Computed values

According to r2SCAN, ZnAl4O7 (C2/c) (at 300 K) has a κ_lat of 4.4 W/(m K), an isotopically pure lattice thermal conductivity of 4.4 W/(m K), a κL at 100 nm grain size of 3.1 W/(m K), a phonon thermal diffusivity Dph of 1.8 mm²/s, a heat capacity at constant volume (Cv) of 2.42 MJ/(m³ K) and an anharmonic phonon line width in % of frequency (heat-capacity-weighted average) of 3.7.

According to r2SCAN, BaLu2S4 (Pnma) (at 600 K) has an a-axis lattice thermal conductivity of 1.5 W/(m K), a b-direction phonon thermal conductivity kph of 2.6 W/(m K) and a LTC along the c-axis of 1.5 W/(m K).

At the r2SCAN+U level, BaCo2Si2O7 (C2/c) (at 600 K) shows an a-axis lattice thermal conductivity of 0.88 W/(m K), a b-direction phonon thermal conductivity kph of 1.3 W/(m K) and a LTC along the c-axis of 1.3 W/(m K).

According to r2SCAN, magnesium pyrovanadate (C2/c) (at 300 K) has a κ_lat of 3.4 W/(m K), an isotopically pure lattice thermal conductivity of 3.4 W/(m K), a κL at 100 nm grain size of 2.7 W/(m K), a phonon thermal diffusivity Dph of 1.5 mm²/s, a heat capacity at constant volume (Cv) of 2.22 MJ/(m³ K) and an anharmonic phonon line width in % of frequency (heat-capacity-weighted average) of 2.7.

At the r2SCAN+U level, CrTiAsO6 (P-31c) (at 600 K) shows an a-axis lattice thermal conductivity of 6.7 W/(m K), a b-direction phonon thermal conductivity kph of 6.7 W/(m K) and a LTC along the c-axis of 6.1 W/(m K).

According to r2SCAN, SrFe2OS2 (Pmmn) (at 300 K) has an a-axis lattice thermal conductivity of 5.5 W/(m K), a b-direction phonon thermal conductivity kph of 3.9 W/(m K) and a LTC along the c-axis of 3.8 W/(m K).

According to r2SCAN, PbBi2CdO6 (R3) (at 300 K) has an a-axis lattice thermal conductivity of 2.8 W/(m K), a b-direction phonon thermal conductivity kph of 2.8 W/(m K) and a LTC along the c-axis of 2.6 W/(m K).

At the r2SCAN level, BiAlTeO6 (P-31c) (at 600 K) shows an a-axis lattice thermal conductivity of 3.7 W/(m K), a b-direction phonon thermal conductivity kph of 3.7 W/(m K) and a LTC along the c-axis of 2.6 W/(m K).

According to r2SCAN, CrIr3 (Pm-3m) (at 600 K) (remark: metallic, and in good metals electrons carry most of the heat; by PBEsol, their part is 87 W/(m K) at 300 K; the lattice part leaves out scattering by electrons, so may be too high) has a κ_lat of 5.9 W/(m K), an isotopically pure lattice thermal conductivity of 6.0 W/(m K), a κL at 100 nm grain size of 4.8 W/(m K), a phonon thermal diffusivity Dph of 2.0 mm²/s, a heat capacity at constant volume (Cv) of 2.96 MJ/(m³ K) and an anharmonic phonon line width in % of frequency (heat-capacity-weighted average) of 1.6.

At the r2SCAN level, K3GeO3(NH2) (P-1) (at 300 K) shows an a-axis lattice thermal conductivity of 1.5 W/(m K), a b-direction phonon thermal conductivity kph of 1.6 W/(m K) and a LTC along the c-axis of 1.4 W/(m K).

At the r2SCAN+rVV10 level, lanthanum(III) selenide (P21/m) (at 600 K) shows a κ_lat of 1.2 W/(m K), an isotopically pure lattice thermal conductivity of 1.2 W/(m K), a κL at 100 nm grain size of 1.0 W/(m K), a phonon thermal diffusivity Dph of 0.90 mm²/s, a heat capacity at constant volume (Cv) of 1.36 MJ/(m³ K) and an anharmonic phonon line width in % of frequency (heat-capacity-weighted average) of 3.1.

At the r2SCAN level, ilmenite-type potassium metaantimonate (at 600 K) shows an a-axis lattice thermal conductivity of 4.0 W/(m K), a b-direction phonon thermal conductivity kph of 4.0 W/(m K) and a LTC along the c-axis of 1.4 W/(m K).

At the r2SCAN level, CaMgSn (P4/nmm) (at 300 K) shows an a-axis lattice thermal conductivity of 4.8 W/(m K), a b-direction phonon thermal conductivity kph of 4.8 W/(m K) and a LTC along the c-axis of 3.6 W/(m K).

At the r2SCAN level, double perovskite Ba2MgWO6 (Fm-3m) (at 600 K) shows a κ_lat of 3.7 W/(m K), an isotopically pure lattice thermal conductivity of 3.7 W/(m K), a κL at 100 nm grain size of 3.0 W/(m K), a phonon thermal diffusivity Dph of 1.3 mm²/s, a heat capacity at constant volume (Cv) of 2.91 MJ/(m³ K) and an anharmonic phonon line width in % of frequency (heat-capacity-weighted average) of 3.7.

According to r2SCAN, Ca2BiSbO6 (R3) (at 300 K) has a κ_lat of 3.5 W/(m K), an isotopically pure lattice thermal conductivity of 3.5 W/(m K), a κL at 100 nm grain size of 2.4 W/(m K), a phonon thermal diffusivity Dph of 1.5 mm²/s, a heat capacity at constant volume (Cv) of 2.37 MJ/(m³ K) and an anharmonic phonon line width in % of frequency (heat-capacity-weighted average) of 2.8.

According to r2SCAN+rVV10, Nb2PtSe2S4 (C2/m) (at 600 K) (remark: metallic, and in good metals electrons carry most of the heat; the lattice part leaves out scattering by electrons, so may be too high) has a κ_lat of 6.8 W/(m K), an isotopically pure lattice thermal conductivity of 6.9 W/(m K), a κL at 100 nm grain size of 4.5 W/(m K), a phonon thermal diffusivity Dph of 3.4 mm²/s, a heat capacity at constant volume (Cv) of 1.98 MJ/(m³ K) and an anharmonic phonon line width in % of frequency (heat-capacity-weighted average) of 1.8.

According to r2SCAN+rVV10, Cu2HgGeTe2Se2 (C2) (at 300 K) has a κ_lat of 1.8 W/(m K), an isotopically pure lattice thermal conductivity of 1.8 W/(m K), a κL at 100 nm grain size of 1.1 W/(m K), a phonon thermal diffusivity Dph of 1.1 mm²/s, a heat capacity at constant volume (Cv) of 1.57 MJ/(m³ K) and an anharmonic phonon line width in % of frequency (heat-capacity-weighted average) of 3.0.

At the r2SCAN+rVV10 level, AgInTeSe (I212121) (at 300 K) shows a κ_lat of 0.71 W/(m K), an isotopically pure lattice thermal conductivity of 0.71 W/(m K), a κL at 100 nm grain size of 0.57 W/(m K), a phonon thermal diffusivity Dph of 0.54 mm²/s, a heat capacity at constant volume (Cv) of 1.32 MJ/(m³ K) and an anharmonic phonon line width in % of frequency (heat-capacity-weighted average) of 6.5.

At the r2SCAN+rVV10 level, Ba2Ca2SbAsO (I4mm) (at 600 K) shows an a-axis lattice thermal conductivity of 1.9 W/(m K), a b-direction phonon thermal conductivity kph of 1.9 W/(m K) and a LTC along the c-axis of 0.89 W/(m K).

At the r2SCAN+U level, Ba3Fe2TeO9 (P63mc) (at 600 K) shows an a-axis lattice thermal conductivity of 1.6 W/(m K), a b-direction phonon thermal conductivity kph of 1.6 W/(m K) and a LTC along the c-axis of 1.5 W/(m K).

According to r2SCAN+U, SrVMoO6 (P1) (at 300 K) has an a-axis lattice thermal conductivity of 3.8 W/(m K), a b-direction phonon thermal conductivity kph of 3.6 W/(m K) and a LTC along the c-axis of 1.9 W/(m K).

According to r2SCAN+U, 6H-TlNiF3 (at 300 K) has a κ_lat of 1.6 W/(m K), an isotopically pure lattice thermal conductivity of 1.6 W/(m K), a κL at 100 nm grain size of 1.3 W/(m K), a phonon thermal diffusivity Dph of 0.60 mm²/s, a heat capacity at constant volume (Cv) of 2.63 MJ/(m³ K) and an anharmonic phonon line width in % of frequency (heat-capacity-weighted average) of 4.1.

According to r2SCAN+U, magnesium ferrite (Fd-3m) (at 600 K) has a κ_lat of 9.5 W/(m K), an isotopically pure lattice thermal conductivity of 9.5 W/(m K), a κL at 100 nm grain size of 5.8 W/(m K), a phonon thermal diffusivity Dph of 2.7 mm²/s, a heat capacity at constant volume (Cv) of 3.54 MJ/(m³ K) and an anharmonic phonon line width in % of frequency (heat-capacity-weighted average) of 4.0.

According to r2SCAN+rVV10, CrMo2Se4S2 (Pc) (at 300 K) (remark: metallic, and in good metals electrons carry most of the heat; the lattice part leaves out scattering by electrons, so may be too high) has a κ_lat of 31 W/(m K), an isotopically pure lattice thermal conductivity of 34 W/(m K), a κL at 100 nm grain size of 14 W/(m K), a phonon thermal diffusivity Dph of 16 mm²/s, a heat capacity at constant volume (Cv) of 1.92 MJ/(m³ K) and an anharmonic phonon line width in % of frequency (heat-capacity-weighted average) of 0.38.

At the r2SCAN level, EuTaO4 (C2/c) (at 300 K) shows a κ_lat of 5.6 W/(m K), an isotopically pure lattice thermal conductivity of 5.6 W/(m K), a κL at 100 nm grain size of 4.0 W/(m K), a phonon thermal diffusivity Dph of 2.2 mm²/s, a heat capacity at constant volume (Cv) of 2.52 MJ/(m³ K) and an anharmonic phonon line width in % of frequency (heat-capacity-weighted average) of 2.2.

At the r2SCAN+rVV10 level, Ca5As4 (Cmce) (at 600 K) shows a κ_lat of 1.1 W/(m K), an isotopically pure lattice thermal conductivity of 1.1 W/(m K), a κL at 100 nm grain size of 0.98 W/(m K), a phonon thermal diffusivity Dph of 0.66 mm²/s, a heat capacity at constant volume (Cv) of 1.64 MJ/(m³ K) and an anharmonic phonon line width in % of frequency (heat-capacity-weighted average) of 4.8.

At the r2SCAN level, CaPd(CO3)2 (R-3) (at 600 K) shows a κ_lat of 2.7 W/(m K), an isotopically pure lattice thermal conductivity of 2.7 W/(m K), a κL at 100 nm grain size of 2.3 W/(m K), a phonon thermal diffusivity Dph of 0.89 mm²/s, a heat capacity at constant volume (Cv) of 3.02 MJ/(m³ K) and an anharmonic phonon line width in % of frequency (heat-capacity-weighted average) of 4.5.

According to r2SCAN, SrPt2O6 (P-31m) (at 600 K) (remark: metallic, and in good metals electrons carry most of the heat; the lattice part leaves out scattering by electrons, so may be too high) has an a-axis lattice thermal conductivity of 4.5 W/(m K), a b-direction phonon thermal conductivity kph of 4.5 W/(m K) and a LTC along the c-axis of 1.5 W/(m K).

At the r2SCAN level, PbGa2O4 (Ama2) (at 300 K) shows an a-axis lattice thermal conductivity of 1.2 W/(m K), a b-direction phonon thermal conductivity kph of 1.3 W/(m K) and a LTC along the c-axis of 1.2 W/(m K).

At the r2SCAN level, Mg5ZnO6 (C2/m) (at 300 K) shows an a-axis lattice thermal conductivity of 19 W/(m K), a b-direction phonon thermal conductivity kph of 18 W/(m K) and a LTC along the c-axis of 18 W/(m K).

According to r2SCAN+rVV10, KHo2CuSe4 (Cmcm) (at 600 K) has a κ_lat of 1.1 W/(m K), an isotopically pure lattice thermal conductivity of 1.1 W/(m K), a κL at 100 nm grain size of 0.91 W/(m K), a phonon thermal diffusivity Dph of 0.66 mm²/s, a heat capacity at constant volume (Cv) of 1.66 MJ/(m³ K) and an anharmonic phonon line width in % of frequency (heat-capacity-weighted average) of 4.9.

According to r2SCAN, Th2N2S (P-3m1) (at 300 K) has a κ_lat of 17 W/(m K), an isotopically pure lattice thermal conductivity of 17 W/(m K), a κL at 100 nm grain size of 8.8 W/(m K), a phonon thermal diffusivity Dph of 9.4 mm²/s, a heat capacity at constant volume (Cv) of 1.81 MJ/(m³ K) and an anharmonic phonon line width in % of frequency (heat-capacity-weighted average) of 0.75.